La$_{2}$MnO$_{2}$Se$_{2}$ (P-4m2, tetragonal); r2SCAN; enthalpy of formation: -2.72 eV atom⁻¹
C12H8CuI2N2O4 (P21/c); r2SCAN+rVV10; enthalpy of formation: -0.24 eV atom⁻¹
Al$_{3}$CuTi$_{12}$ (P4/mmm, tetragonal); r2SCAN; enthalpy of formation: -0.20 eV atom⁻¹
Br$_{5}$CePr (P2$_{1}$/m, monoclinic); r2SCAN+rVV10; enthalpy of formation: -2.11 eV atom⁻¹
Sr13Rh2 (P-1); r2SCAN; enthalpy of formation: -0.13 eV atom⁻¹
Cr$_{4}$NbW (F-43m, cubic); r2SCAN; enthalpy of formation: 0.22 eV atom⁻¹
Sr2NiCu3Sb4 (P-4m2); r2SCAN; enthalpy of formation: -0.49 eV atom⁻¹
BaAg6P2 (P4/mmm); r2SCAN; enthalpy of formation: -0.28 eV atom⁻¹